Within r2SCAN+rVV10, rhombohedral SnPbSeTe (space group R3m, rhombohedral) is found to have a formation enthalpy of -0.47 eV atom⁻¹.
Within PBEsol, tetragonal Cr2Ru3Cu (space group P4/mmm, tetragonal) is found to have an electronic density of states near the Fermi level (within about 0.2 eV) of 1.242 states/eV per atom.
tetragonal Mg2LiAlTe4 (space group I-42m, tetragonal) was studied in rSCAN (remark: doubtful: it includes the strain energy of another functional's geometry), where its formation enthalpy equals -0.95 eV atom⁻¹.
Within PBEsol+DMFT, tetragonal MnS (space group P42/mnm, tetragonal) (remark: not the ground state) is found to have a long-time d-shell moment in the paramagnet (maximum over sites) of 4.756 μ_B and an instantaneous d-shell moment (maximum over sites) of 4.781 μ_B.